Computed values

With r2SCAN+rVV10, we obtain for CsLi₂Bi in R3̄m a volume of 33.5 Å³ per atom.
Calculations on Y₂GaSn in P2₁/m with PBEsol yield a shear modulus of 47 GPa and a Young's modulus of 116 GPa.